Simulation summary

FeCo2Al4 (I4/mmm) by r2SCAN → magnetization M 0.0 μB per atom
BaLaW2ON5 (Cm, #8) by r2SCAN → magnetization M 0.0 μB per atom
Zr3Ir2Au3Cd (Cm) by r2SCAN → magnetization M 0.0 μB per atom
Ti4Ta2AuC4Cl3 (C2/m, #12) by r2SCAN → magnetization M 0.0 μB per atom